HSE06 hybrid DFT predicts that ScCu4Cd (F-43m) (+2.4% biaxial strain in the (110) plane) has a calculated VBM–CBM gap of 0.00 eV.

BLYP gives Ru2IrSi3 (P4/mmm, #123) (remark: doubtful: it includes the strain energy of another functional's geometry) an E_form of -0.15 eV per atom.

HSE06 hybrid DFT predicts that In2AsAlSb4 (Pm, #6) has a calculated VBM–CBM gap of 0.00 eV.

PET-OMAD-S (machine-learned potential) gives CuGePTe (R3m) a volume per atom of 22.8 Å^3/atom.